Computed values

DFT-PBEsol run on MgSc2Se2Te2 (space group C2, monoclinic) finished: θD from the mean sound velocity = 138.7 K
rVV10 run on HfTiTe4 (space group C2/m, monoclinic) finished: volume per atom = 29.7 Å3/atom
DFT-PBEsol run on Fe5Mn3 (space group I4/mmm) finished: electronic density of states near the Fermi level (within about 0.2 eV) = 1.170 states/eV per atom, spin polarization near the Fermi level = 52.66 %, GH = 105.5 GPa, E_VRH = 277.4 GPa, C11 = 434.8 GPa, C12 = 93.54 GPa
DFT-PBEsol run on FeCo3Si2 (space group Cm, monoclinic), Cm ordered phase, 53% dissimilar pairs finished: volume per atom = 10.4 Å3/atom